Simulation summary

Formula  Space group  System  Method  Result
Co₂Pd₃Si₁₀  #139  +0.8% biaxial strain parallel to (001)  vdW-DF  density of states within about 0.4 eV of the Fermi level 0.339 states/eV per atom; energy relative to the unstrained cell 0.556 meV/atom; mean in-plane stress, positive in tension 0.595 GPa
RuCoIrTiSi₈  #25  in the unit cell of RuCoIrNiSi₈  r2SCAN meta-GGA  density of states within about 0.4 eV of the Fermi level 0.360 states/eV per atom